First-principles data

When a substitutional Gd impurity in cubic carbon (C) (Fd-3m) is calculated with DFT-r2SCAN (remark: this charge state isn't settled), the minimum Gd–C interatomic distance in charge state +1 is 1.93 Å and the displacement of Gd from the lattice site in charge state +1 is 0.30 Å.